DFT results

DFT (PBEsol) gives interstitial C in wurtzite AlN (space group P63mc) (charge -2) (remark: from a small supercell, whose images affect the defect strongly) a distance between C and its nearest N neighbour of 1.52 Å, a C–N stretching force constant for the nearest N atom of 19.6 eV/Å², a distance between C and its nearest Al neighbour of 1.81 Å, a C–Al stretching force constant for the nearest Al atom of 20.6 eV/Å², a 2nd to 3rd shortest C–Al interatomic distance of 1.91 Å and a radial force constant kr between C and each of the 2nd to 3rd closest neighbouring Al atoms of 12.0 eV/Å².